Computed values

Crystal	Space group	Case	Functional	EA [eV]
iron diarsenide	Pnnm	(110) face, terminated by As over As and 2 Fe, from the bulk band edges	r2SCAN	4.7
SrAl2S4	Cccm	(011) surface, ending in 2 S over Al, from the bulk band edges	HSE06	2.3